Computed values

| crystal | symmetry | experiment | functional | remark | formation energy per atom [eV atom⁻¹] |
|---|---|---|---|---|---|
| Pd2AgCu3 | P4/mmm | - | HSE06 | - | -0.15 |
| wurtzite HgTe | - | HgTe (F-43m): formation enthalpy -7.6 kcal/mol (298 K) | r²SCAN | - | -0.19 |
| Cr2Mn3Al | P4/mmm | - | PET-OMat-S (machine-learned potential) | - | -0.15 |
| Fe2In2SbTe3 | Imm2 | - | HSE06 | doubtful: it includes the strain energy of another functional's geometry | -0.11 |
| Ni2CoMo3Si3 | P3m1 | - | RPA@r2SCAN | - | 0.14 |
| WVB4 | Pmmm | - | MS-PBEl | doubtful: it includes the strain energy of another functional's geometry | -0.38 |
| Pt7Al | Fm-3m | - | PBEsol | - | -0.34 |
| Pt2Sn3Se10 | P-3m1 | - | rev-vdW-DF2 | - | -0.35 |
| Ta2Y3N5O2 | I4/mmm | - | SCAN | doubtful: it includes the strain energy of another functional's geometry | -2.07 |
| SnNi5 | C2/m | - | PBEsol | - | -0.11 |
| HfTi4SiN2 | P-6m2 | - | PBEsol | - | -1.20 |
| In2Ag3 | Fddd | - | PBEsol | - | 0.02 |
| Ga2In2P2AsSb | C2 | - | r2SCAN+rVV10 | doubtful: it includes the strain energy of another functional's geometry | -0.31 |
| Ni2Co2GeSi | P4mm | - | PBEsol | - | -0.31 |
| MgPt2 | Pnma | - | LDA | doubtful: it includes the strain energy of another functional's geometry | -0.66 |
| CoTe5 | Cmmm | - | PBEsol | - | 0.02 |
| Sn2PbSe3 | Immm | - | HSE06 | - | -0.46 |
| AlCoCl6 | C2/m | - | SevenNet-l3i5 (machine-learned potential) | doubtful: it includes the strain energy of another functional's geometry | -0.99 |
| Ta6O | C2/m | - | PBEsol | - | -0.55 |
| In2Sc2SeS5 | Cm | - | optB88-vdW | doubtful: it includes the strain energy of another functional's geometry | -1.39 |
| PtMo5Nb6 | Immm | - | PET-OMat-S (machine-learned potential) | - | -0.18 |
| PtNb2Ta3 | Cmmm | - | SevenNet-l3i5 (machine-learned potential) | - | -0.22 |
| RbNa2Ag3P2 | R-3m | - | HSE06 | - | -0.33 |
| Si3CO8 | C2 | - | SevenNet-0+D3(BJ) (machine-learned potential) | - | -2.30 |